DFT results

compound  case  method  remark  E_final − E_initial (relaxed slab + outgoing species at rest vs. untouched slab + free projectile) [eV]
fluorinated m-HfO2(-111) slab with F coverage of 18.3 nm⁻²  one impact of a neutral 50 eV Ar atom, incident along the normal, aimed at a point 0.1 Å from the middle of the widest gap between the top atoms, on a line that passes 1.73 Å from F 1.0 Å above the top and 1.85 Å from F 0.3 Å above the top, slab at 0 K  r²SCAN+rVV10 on r²SCAN geometries  not checked against measurements; a longer run might end differently; one trajectory, not a mean; too near zero to tell its sign  0.08